First-principles data

compound & symmetry & system & theory & remark & result \\
\hline
amorphous 2:2:1 indium-gallium-zinc oxide & - & O atom (neighbours Ga at 1.85 Å (which has 4 O), Ga at 1.91 Å (5 O), In at 2.27 Å (6 O)), defect-free quenched configuration #5 & r²SCAN ΔSCF & not checked against measurements; a learned potential made the glass & core-level O 1s binding-energy shift (relative to its element's mean in the defect-free film) 0.40 eV \\
Al-terminated θ-CuAl2(110) / 7 atomic planes of Ti-terminated rock-salt TiN(111) / Al-terminated θ-CuAl2(110) junction & - & bottom-up layer order, 7:19:7 surface meshes in the common cell, largest strain 1.8%, in-plane misorientation of close-packed rows 10° between layers 1 and 2 and 10° between layers 2 and 3 & GGA-PBEsol & the same calculation in r2SCAN missed its lab check; an idealized interface & work of adhesion (between the TiN and the upper CuAl2) 3.26 J/m² \\
the reaction cyclo[CH(O)CHCHCHCH]* → cyclo[CCH(O)CHCHCH]* + H* on Ru(10-15) & - & - & r²SCAN+rVV10//rev-vdW-DF2 & the same calculation in rev-vdW-DF2 missed its lab check & activation barrier from the adsorbed reactant 0.46 eV \\
H$_{2}$S adsorbate on Si(110) with a complete Si–H termination layer & - & 0.80 intact molecules per nm² & rev-vdW-DF2//r²SCAN+rVV10 & not checked against measurements & adsorption energy (negative if bound) -0.15 eV \\
AlN(10-10) (clean surface) & - & Si atom (bonded to 4 F) of intact adsorbed SiF4, coverage = 1.08/nm2 & PBEsol ΔSCF on r²SCAN+rVV10 geometries & not checked against measurements; at best metastable, as a reacted form is lower; less sure, as electrons probably drifted into a level that the hole pulls down & core-level Si 2p3/2 binding-energy shift (relative to Si bonded to 4 F in gaseous SiF4) -0.43 eV \\
titanium monosilicide & Pnma, orthorhombic & interstitial O (O$_{i}$) diffusion & RPBE on rescaled r²SCAN geometries & not checked against measurements & migration barrier for diffusion along [010] (without zero-point energy) 0.62 eV; migration barrier for diffusion along [010] (with zero-point energy from r2SCAN) 0.60 eV \\
α-PbO$_{2}$-type TiO$_{2}$ supercell of 8 formula units with 1 Ti replaced by Be and another 2 by Sb & - & most favorable arrangement found, no external stress & HSE06 on r²SCAN+rVV10 geometries & the same calculation in r2SCAN+rVV10 missed its lab check; the rutile cell is partly reconstructed; the α-PbO2-type cell is partly reconstructed; these methods wrongly put other TiO2 phases below rutile; the α-PbO2-type cell's phonons weren't tested & energy relative to the rutile phase 23.6 meV per formula unit \\
a-InGaZnO$_{4}$ (cooling rate 3 K/ps) & - & O atom (bonded to 1 Ga and 3 Zn; 3.76 Å from the defect) at interstitial H (charge -1; as a hydroxyl; nearest metals In at 2.5 Å, In at 2.5 Å, In at 2.7 Å, Zn at 2.8 Å and Zn at 2.8 Å) & HSE06 on r²SCAN geometries & such values missed their lab check; a learned potential made the glass; it may ionize in a larger cell; metals trap two of the electrons, and in HSE06 such forms are almost never as stable as charge +1; includes a lasting rearrangement of the glass & quadrupole coupling C_Q of ¹⁷O 2.60 MHz \\
W on In's site with added H near the interface of amorphous HfO2 on amorphous In3GaZn2O8 & - & 1.3 Å into the amorphous In3GaZn2O8 from interface 1 & TASK & one site in one model; a metastable level in HSE06; the glass itself may hold the carrier; includes a wider rearrangement of the stack; its depth differs with its charge; the same calculation in HSE06 missed its lab check & transition level above valence band of amorphous In3GaZn2O8 (+3/+2) 1.86 eV \\
AlMe2(OiPr) adsorbed on hydroxylated bixbyite Y2O3(111), with 3.1 bridging OH per nm² & - & coverage 0.52 per nm², intact & r²SCAN+rVV10 & - & shortest bond from adsorbate O to surface Y 2.40 Å; shortest bond from adsorbate Al to surface O 1.78 Å; largest change in Al-O bond length on adsorption 0.134 Å; largest change in Al-C bond length on adsorption 0.048 Å \\
gaseous ZnCl(OtBu) & - & - & PBE0-D3(BJ) & - & Zn-Cl distance (centre to ligand) 2.068 Å; Zn-O distance (centre to ligand) 1.757 Å; intrinsic atomic orbital charge on the central Zn 1.37 e; Bader charge on the central Zn 1.16 e \\
perovskite-structured BaZrO$_{3}$ & - & (110) film at +2% biaxial strain, space group Ibam, pseudocubic axes a ≤ b & GGA-PBEsol & the same calculation in PBEsol on the r2SCAN+rVV10 structure missed its lab check & optical permittivity along a 4.94; optical permittivity along b 4.94; optical permittivity along c 4.96 \\